[SevenNet-l3i5+D3(BJ) (machine-learned potential)] BaCdOS (#160): heat of formation = -1.6 eV/atom
[HSE06] Hf2S8TiZr (#111), under 2.5 GPa: theoretical direct band gap = 1.505 eV
[PBE+D3(BJ)] HfPt2S6 (#12), lattice fixed to that of HfPt2Se6 (remark: without LO-TO splitting): highest-frequency Γ mode without LO–TO splitting = 331 cm⁻¹
[r²SCAN] rutile WO2 (P42/mnm): minimum optical phonon frequency ω_min at the Γ point (imaginary modes negative) = 133.3 cm⁻¹
[r²SCAN] N2SZr2 (#194), uniaxially strained by -3% along [1-100]: ε(0) = 22
[AM05] CuFe7C2 (P4/mmm): theoretical band gap Eg = 0.0 eV
[r²SCAN] Ni2Pt (#139): magnetic moment = 0.6 μ_B/atom
[PBE] BaHfO6PbZr (#47), uniaxially strained by +2% along [010] (remark: doubtful): electron effective mass = 0.69 m₀
[r²SCAN] La2O7Si2 (#11), +1.5% isotropic strain within the (001) plane: reciprocal of the direction-averaged inverse hole effective mass = 1.992 m₀
[PBE] AuNiSe2 (Amm2), at 3 GPa: D(E) averaged from about 0.4 eV below to about 0.4 eV above EF = 0.777 states/eV per atom
[vdW-DF-C09] Bi4GeSe8Sn (#12): theoretical direct band gap = 0.191 eV
[PBE+D3(BJ)] trigonal BaSi2 (remark: doubtful: it includes the strain energy of another functional's geometry): energy difference ΔE with respect to the Pnma phase = -26.45 meV atom⁻¹